We ran r²SCAN with HSE06 band edges on a N_O center in beta-B2O3 (8b lattice site, (x, y, z) = (0.21, 0.13, 0.35), growth limit where this defect forms most easily) (remark: further charges may be stable) and found that its formation energy with Fermi level at valence band top (charge 0) is 2.06 eV and its formation energy with Fermi level at valence band top (charge -1) is 5.26 eV. When a chemically disordered alloy of ZnSn(As0.25P0.75)2 [I-42d, no. 122] is calculated with r²SCAN+rVV10, the volume is 23.0 Å³ per atom.